Calculations on the gas-phase reaction RuCl3I + HI → RuCl2I2 + HCl with ωB97M-V on a saddle from the learned potential OrbMol-v2 (remark: not checked against measurements; DFT didn't confirm this saddle; a ground state's spin is unsure) yield an Eel(TS) − ΣE_el(isolated reactants) for the singlet path of 44.7 kJ/mol.
With ωB97M-V on a saddle from the learned potential OrbMol-v2, we obtain for the gas-phase protolysis Cu(hfac)(cod) + HCl → Cu(cod)Cl + Hhfac (Hhfac: hexafluoroacetylacetone (enol), cod: 1,5-cyclooctadiene, hfac: hexafluoroacetylacetonate) (remark: not checked against measurements; DFT didn't confirm this saddle) an Eel(TS) − ΣE_el(isolated reactants) for the singlet path of -3.3 kJ/mol.
Calculations on the homogeneous gas reaction CrO2Cl2 + HI → CrO(OH)Cl2I (addition route) with PW6B95-D3(BJ) on a saddle from the learned potential OrbMol-v2 (remark: not checked against measurements; DFT didn't confirm this saddle) yield an Eel(TS) − ΣE_el(isolated reactants) for the singlet path of 4.7 kJ/mol.
With PW6B95-D3(BJ) on a saddle from the learned potential OrbMol-v2, we obtain for the bimolecular gas-phase exchange RuF5 + SiH2I2 → RuF4I + SiH2FI (remark: not checked against measurements; DFT didn't confirm this saddle) a transition-state electronic energy relative to the separated reactants (quartet path, step 2 of 3) of -92.9 kJ/mol.
Calculations on the bimolecular gas-phase exchange RuOF4 + GeH4 → RuH(O)F3 + GeH3F with PBE0-D3(BJ) on a saddle from the learned potential OrbMol-v2 (remark: not checked against measurements; DFT didn't confirm this saddle) yield an Eel(TS) − ΣE_el(isolated reactants) for the singlet path of 25.5 kJ/mol.
With ωB97M-V on a saddle from the learned potential OrbMol-v2, we obtain for the bimolecular gas-phase exchange IrHF5 + BH3 → IrH2F4 + BH2F (remark: not checked against measurements; DFT didn't confirm this saddle; strong spin-orbit coupling is left out) an electronic energy of the doublet transition state relative to the separated reactants of 24.2 kJ/mol.
With PBE0-D3(BJ) on a saddle from the learned potential OrbMol-v2, we obtain for the gas-phase oxidative addition Ir(EtCp)(CO) + Si2H6 → Ir(EtCp)(SiH3)2(CO) (remark: not checked against measurements; DFT didn't confirm this saddle; strong spin-orbit coupling is left out) a triplet-path TS energy relative to the isolated reactants (electronic, no ZPE) of -27.3 kJ/mol.
With PBE0-D3(BJ) on a saddle from the learned potential OrbMol-v2, we obtain for the gas-phase reaction Rh(NH2)3F3 + NH3 → Rh(NH2)4F2 + HF (remark: not checked against measurements; DFT didn't confirm this saddle; spin-contaminated) an electronic energy of the doublet transition state relative to the separated reactants of 79.8 kJ/mol.